Computed values

RPBE//r²SCAN+rVV10 predicts that the reaction SiH4(g) + H* → SiH3* + H2(g) (exchange with a surface group; the molecule's Si atom gives one of its own H atoms to the leaving group, and takes the surface's) at a surface Si atom on H-terminated Si(001)-(2×1) (2.36 nm² simulation cell) (remark: not checked against measurements) has a reactant adsorption energy (negative if bound) of 0.18 eV, a ΔE_rxn from the separated reactants to the separated products of 0.02 eV, a ΔE_rxn from the separated reactants to the adsorbed products, prior to desorption of 0.09 eV and a desorption energy of the gas-phase product of -0.07 eV.
HSE06-D3(BJ)//r²SCAN+rVV10 with a CCSD(T) cluster correction predicts that the etch step (*O)Si(OH)3 + H2O(g) → *OH + Si(OH)4(g) (H2O breaking the last Si-O back bond; once the site has reacted with 2 H2O) on amorphous SiO2 surface with a coverage of 4.1 OH/nm² (four-coordinate Si site, Si-O = 1.62/1.63/1.63/1.63 Å in the initial state, 1.63 Å bond dissociates, 1.45 nm² periodic cell) (remark: not checked against measurements; one patch of a glass that a learned potential made; one site of one small amorphous model; the surface is metastable, as it has a lower form) has an E_ads of the reactant (negative if bound) of -0.62 eV, a ΔE (separated reactants → separated products) of 0.82 eV, a ΔE (separated reactants → adsorbed products) of 0.07 eV and a desorption energy E_des of the volatile product of 0.75 eV.
HSE06-D3(BJ)//r²SCAN+rVV10 with a ωB97M-V cluster correction gives the etch step (*N)SnF3 + HF(g) → *NH + SnF4(g) (HF breaking the last Sn-N back bond; once the site has reacted with 2 HF; Sn in place of the reacting Si atom; the site also has a dative bond to *NH; the site also has a dative bond to *NH2) on NH2/NH-terminated β-Si3N4(0001) (6.0 NH2/nm², 6.0 NH/nm²) (lateral cell size: 1.50 nm²) (remark: not checked against measurements) an E_ads of the reactant (negative if bound) of -0.69 eV, a ΔE (separated reactants → separated products) of 1.46 eV, a ΔE (separated reactants → adsorbed products) of -1.19 eV and a desorption energy E_des of the volatile product of 2.65 eV.
RPBE//r²SCAN+rVV10 gives the reaction SiH2Cl2(g) → SiH2Cl* + Cl* (dissociative adsorption; SiH2Cl goes to the Ge atom and Cl to the Si atom) at the two atoms of one dimer (bare Si and bare Ge) on H-terminated Si0.5Ge0.5(001)-(2×1) apart from the reaction site, pseudomorphically strained to Si (−2.0%) (2.36 nm² simulation cell) (remark: not checked against measurements; one random arrangement of the alloy) a reactant adsorption energy (negative if bound) of 0.12 eV and a reaction energy from separated reactants to product of -1.21 eV.
HSE06-D3(BJ)//r²SCAN+rVV10 gives the reaction Ge2H6(g) → GeH3* + GeH3* (dissociative adsorption) at the two atoms of one dimer (bare Ge and bare Ge) on otherwise H-passivated Ge(001)-2×1 surface (2.56 nm² simulation cell) (remark: not checked against measurements) a reactant adsorption energy (negative if bound) of -0.73 eV and a product energy referenced to the separated reactants, at the energetically preferred site found of -2.34 eV.
rev-vdW-DF2//r²SCAN+rVV10 gives the reaction SiH4(g) → SiH3* + H* (dissociative adsorption; SiH3 goes to the C atom and H to the Si atom) at the two atoms of one dimer (bare Si and bare C) on clean Si(001)-2×1 (2.36 nm² cell) (remark: not checked against measurements) a reactant adsorption energy (negative if bound) of -0.25 eV and a reaction energy from separated reactants to product of -2.04 eV.
rev-vdW-DF2//r²SCAN+rVV10 predicts that the reaction O-H* + Ta(NMe2)5 → O-Ta(NMe2)4* + HNMe2 (first ligand exchange) on hydroxylated monoclinic HfO2(-111), with 2.3 terminal OH and 2.3 bridging OH per nm² (1.31 nm² cell) (remark: not checked against measurements) has a reactant adsorption energy (negative if bound) of -1.10 eV, a ΔE_rxn from the separated reactants to the separated products of -0.87 eV, a reaction energy from separated reactants to separated products, best site found of -1.88 eV, a ΔE_rxn from the separated reactants to the adsorbed products, prior to desorption of -1.61 eV and a desorption energy of the gas-phase product of 0.74 eV.